* VCuRb2S4 (space group No. 70), Mo on the vanadium site, 1 out of 4: PBEsol+DMFT largest long-lived d-shell local moment in the paramagnetic state 0.801 μB, largest instantaneous d-shell moment m_inst 1.819 μB
* Ti3Pb2O8 (space group No. 2), Sb on the Pb site, 1 out of 4: PBEsol+DMFT largest long-lived d-shell local moment in the paramagnetic state 0.821 μB, largest instantaneous d-shell moment m_inst 1.368 μB
* CoInSb (space group No. 216), neutral In-on-Co antisite, 24-atom supercell: PBEsol+DMFT largest long-lived d-shell local moment in the paramagnetic state 0.126 μB, largest instantaneous d-shell moment m_inst 1.333 μB
* CoPt2Al (space group I4/mmm), Sn substituting for Al, 1 in 8: PBEsol+DMFT largest long-lived d-shell local moment in the paramagnetic state 1.566 μB, largest instantaneous d-shell moment m_inst 1.845 μB
* RuCo2NiAl4 (space group C2), Ir substituting for Ru, 1 in 4: PBEsol+DMFT largest long-lived d-shell local moment in the paramagnetic state 0.236 μB, largest instantaneous d-shell moment m_inst 1.340 μB
* Fe2BaH6 (space group No. 191), (10-11) slab, 12.3 Å thick film: PBEsol+DMFT largest long-lived d-shell local moment in the paramagnetic state 2.565 μB, largest instantaneous d-shell moment m_inst 2.744 μB
* Co2PdPtNi8 (space group C2/m): PBEsol+DMFT largest long-lived d-shell local moment in the paramagnetic state 1.438 μB, largest instantaneous d-shell moment m_inst 1.816 μB, quasiparticle mass renormalisation 2.750
* AuMn2N (space group No. 166), neutral Mn vacancy defect, 28-atom supercell: PBEsol+DMFT largest long-lived d-shell local moment in the paramagnetic state 4.045 μB, largest instantaneous d-shell moment m_inst 4.149 μB
* Sc2S3 (space group No. 70), Mo on the Sc site (site 1 of 2), 1 out of 16: PBEsol+DMFT largest long-lived d-shell local moment in the paramagnetic state 2.555 μB, largest instantaneous d-shell moment m_inst 2.866 μB
* AlNi4La2P3 (space group No. 115), Ga on the Al site, 1 out of 4: PBEsol+DMFT largest long-lived d-shell local moment in the paramagnetic state 0.079 μB, largest instantaneous d-shell moment m_inst 1.007 μB
* NiAs-type AlAs, Co on the Al site, 1 out of 18: PBEsol+DMFT largest long-lived d-shell local moment in the paramagnetic state 0.208 μB, largest instantaneous d-shell moment m_inst 1.390 μB
* VHfS2Se2, Bi on the vanadium site in a sheet, 1 out of 6: PBEsol+DMFT largest long-lived d-shell local moment in the paramagnetic state 1.150 μB, largest instantaneous d-shell moment m_inst 1.988 μB
* Cu2PtCo (space group No. 139), (100) slab, 3.6 Å thick film: PBEsol+DMFT largest long-lived d-shell local moment in the paramagnetic state 1.884 μB, largest instantaneous d-shell moment m_inst 1.962 μB
* MoWV2S8 (space group No. 156): PBEsol+DMFT largest long-lived d-shell local moment in the paramagnetic state 0.486 μB, largest instantaneous d-shell moment m_inst 1.809 μB
* Ru4Mn2Sc3Hf3 (space group No. 139): PBEsol+DMFT largest long-lived d-shell local moment in the paramagnetic state 2.062 μB, largest instantaneous d-shell moment m_inst 2.660 μB
* VBaS3 (space group No. 20), (110) slab, 11.4 Å thick film: PBEsol+DMFT largest long-lived d-shell local moment in the paramagnetic state 0.985 μB, largest instantaneous d-shell moment m_inst 1.884 μB, quasiparticle mass renormalisation 2.964